Simulation summary

formula, space group, system, theory, remark, result
H interstitial defect in the vicinity of the monoclinic ZrO₂(001)/a-SiO₂ interface, -, "0.9 Å into the amorphous SiO2 from interface 1, bonded to 1 O at charge +1, bonded to 1 Si at charge -1, Fermi level at the VBM of monoclinic ZrO2, against H2 molecules", HISS, one site in one model; its depth differs with its charge; not checked against measurements, formation energy (charge +1) -4.73 eV
"In-Ga-Zn oxide (amorphous, 1:1:2 metal atomic ratio)", -, "O atom (bonded to 2 In, 1 Ga and 1 Zn; 3.17 Å from the defect) at an O vacancy holding one H (charge +1; as H on metal; the missing O was bonded to 2 In and 2 Zn; nearest metals In at 1.9 Å, Zn at 2.5 Å, In at 2.6 Å, Zn at 3.0 Å and Zn at 3.4 Å)", LAK on r2SCAN geometries, such values missed their lab check; a learned potential made the glass, quadrupole coupling C_Q of ¹⁷O 3.88 MHz
Ti(C₂H₄)F₃* → TiF₃* + C₂H₄* on the Al-terminated γ-TiAl (110) surface, -, -, harmonic transition-state theory on RPBE//rev-vdW-DF2, may include the slab's own magnetism, "log10 of the backward rate constant in s⁻¹ (300 °C, per site at unit coverages) 13.1"
anatase titanium dioxide, I4₁/amd, "platinum replacing titanium (Pt_Ti), with the pure elements as reservoirs", HSE06, a hybrid suits this metal reservoir poorly; not checked against measurements, formation energy with Fermi level in mid gap 9.19 eV; most stable charge with Fermi level in mid gap 0.00 e; formation energy with Fermi level at valence band top (charge +3) 6.30 eV; formation energy with Fermi level at valence band top (charge +2) 7.02 eV; formation energy with Fermi level at valence band top (charge +1) 8.06 eV; formation energy with Fermi level at valence band top (charge 0) 9.19 eV